rev-vdW-DF2 predicts that AlCl2I adsorbed on Al/Cu-terminated η2-CuAl(001) (axes b < c < a) has a minimum adsorbate–surface Al–Cu distance of 2.34 Å, a minimum Al(ads)-Al(surf) bond distance of 3.06 Å, a minimum adsorbate–surface Cl–Al distance of 2.40 Å, an Al–Cl bond length in the adsorbate of 2.32 Å and an Al–I bond length in the adsorbate of 2.52 Å.